Calculated properties

post-perovskite CaRhO$_{3}$ | r2SCAN meta-GGA | E$_{f}$: -1.92 eV/atom
tetragonal RhIr$_{4}$Cd$_{2}$SiB$_{2}$ (space group P4/mbm) | r2SCAN meta-GGA | E$_{f}$: -0.32 eV/atom